Simulation summary

- CsRbHgTe (F-43m), neutral Cs-on-Rb antisite, 32-atom cell, from the pure elements: LAK (remark: doubtful: it includes the strain energy of another functional's geometry) defect formation energy -0.06 eV
- RhCo2Al4 (R-3m, #166), neutral missing Rh atom, 28-atom cell, from the pure elements: hybrid DFT (HSE06) (remark: doubtful: it includes the strain energy of another functional's geometry) defect formation energy 3.15 eV
- Sn5S6Se4 (P3m1), neutral S vacancy (site 5 of 6), 45-atom cell, from the pure elements: PBEsol+D3 (remark: doubtful: it includes the strain energy of another functional's geometry) defect formation energy 1.77 eV
- CaSn3Se4 (Cmmm), neutral Sn-on-Se antisite (next to 1 Ca and 5 Sn), 32-atom cell, from the pure elements: hybrid DFT (HSE06) (remark: doubtful: it includes the strain energy of another functional's geometry) defect formation energy 2.72 eV